Computed values

r²SCAN molecular dynamics run on clean (111) surface of platinum, one impact of a neutral 6.8 eV Xe atom, 45° off normal, 0 K slab, initial line of flight 1.63 and 1.95 Å from two Pt atoms of the top layer, depth z positive into the slab from the outermost host atom (remark: one trajectory, not a mean) finished: distance between the projectile and the closest atom at time 132.3 fs = 2.30 Å, distance between the projectile and the closest atom at time 189.7 fs = 2.52 Å, distance between the projectile and the closest atom at time 244.4 fs = 3.12 Å, distance between the projectile and the closest atom at time 298.7 fs = 3.98 Å, distance between the projectile and the closest atom at time 353.4 fs = 4.63 Å